crystal, space group, case, functional, remark, result
"layered hexagonal AlN co-doped with 8.33 cat% Zn and 8.33 cat% Ti, held flat", -, "lattice-matched in plane to wurtzite (0001), biaxially strained by -3%, one SQS supercell (Al40Zn4Ti4N48)", DFT (LDA), not checked against measurements, lattice parameter a 3.026 Å; unit-cell edge c 4.595 Å
decomposition of surface-bound CH3CH(CH3)OH to surface-bound CH3CH(CH2)OH and H on Rh(111) with 9.9 coadsorbed F atoms per nm², -, simulation cell of 1.01 nm² in the surface plane, rev-vdW-DF2, -, r(C···H) of the scissile bond in the transition structure 1.73 Å; magnitude of the imaginary frequency at the transition state in the rigid-slab approximation 751 cm^-1; q_Bader(ads) at the TS 0.38 e; ZPE difference between transition state and initial state -0.14 eV
(101) surface of α-cristobalite SiO2 with 4.9 Q³ silanols per nm², -, "reaction O-H* + ZrCp(NMe2)3 → O-Zr(NMe2)3* + CpH (first ligand exchange), periodic cell with a 1.63 nm² cross section", transition-state theory on r2SCAN+rVV10, this method missed its lab check on barriers; a barrierless path may exist; a higher saddle may lie on the way, log10(k/s⁻¹) from the adsorbed state at 100 °C 3.7; log10(k/s⁻¹) from the adsorbed state at 200 °C 5.7; log10(k/s⁻¹) from the adsorbed state at 300 °C 7.1; log10(k/s⁻¹) from the adsorbed state at 400 °C 8.1
chlorinated HfO2(-111) (monoclinic) with 2.3 terminal Cl and 6.9 bridging Cl per square nanometre, -, "recoil ejection of O from the surface, cell 1.31 nm², 0 K, O lying 2.20 Å below the highest atom (3 O-Hf bonds to the surface) recoiling with 11.75 eV at 25° from the outward normal, azimuth random and open, single trajectory", r2SCAN molecular dynamics, -, normal kinetic energy of the O atom at 5.37 fs 8.54 eV; normal kinetic energy of the O atom at 10.55 fs 5.53 eV; normal kinetic energy of the O atom at 17.28 fs 2.93 eV; normal kinetic energy of the O atom at 27.72 fs 1.52 eV; normal kinetic energy of the O atom at 42.41 fs 0.98 eV; normal kinetic energy of the O atom at 54.99 fs 0.90 eV
bare (100) surface of MgO, -, "ordered monolayer of C6H6O (R-OH → RO* + H*, R = phenyl, H* on a surface anion), 3.79 molecules/nm², 2 per cell", optB88-vdW on rev-vdW-DF2 geometries, "this kind of calculation missed its lab check; such changes were mostly too negative; protons moved, so the layer isn't quite the equation's product", "surface-dipole contribution to the work function change on coating (vacuum-level step, no band bending) 0.69 eV"
Al, Fm-3m, "Fe migration by the vacancy mechanism, on Al's site, paired with a vacancy of Al", optB86b-vdW on r2SCAN geometries, the same calculation in r2SCAN missed its lab check on differences between solutes, "activation energy for diffusion including vacancy formation, thermal equilibrium vacancies 1.79 eV; E_a for diffusion at constant c_v 1.27 eV"
Ni3Si, No. 221, "Ta solute, chemical potentials bounded by the elemental phases or spontaneous vacancy formation, competing compounds not considered", DFT (r2SCAN), this method missed its lab check; this route is in doubt, "Q (V_Ni mechanism, equilibrium, Ni-rich, from the most stable site) 4.40 eV; activation energy for Ni-vacancy-mediated diffusion at equilibrium under Si-rich conditions, referenced to the most stable site 1.76 eV"
HfSiO4, I41/amd, "B on Si's site next to Y on Hf's site, charge -1, spin 1/2, about Cs symmetry, nucleus: Y with 8 O at 2.22 to 2.44 Å, part of the defect, 2.44 Å from the atom with the most spin", hybrid DFT (HSE06), the isotropic part lacks core polarization, isotropic HFCC of ⁸⁹Y -10.9 MHz; ⁸⁹Y dipolar hyperfine coupling constant T (A∥ = A_iso + 2T) -2.80 MHz